Calculated properties

Ca2LaYSe4 (space group P2/m) was studied in r2SCAN+rVV10, where its reflectance (λ = 450 nm) equals 10 %, its reflectance (λ = 550 nm) equals 9 %, its reflectance (λ = 633 nm) equals 13 % and its reflectance (λ = 650 nm) equals 14 %.

TiPdPt₄ (space group Cmmm) was studied in r2SCAN, where its reflectance (λ = 450 nm) equals 64 %, its reflectance (λ = 550 nm) equals 68 %, its reflectance (λ = 633 nm) equals 65 % and its reflectance (λ = 650 nm) equals 64 %.